DFT results

ordered TiTe1.25S0.75 in Cm, No. 8 by rVV10 → density of states within about 0.4 eV of the Fermi level 0.492 states/eV per atom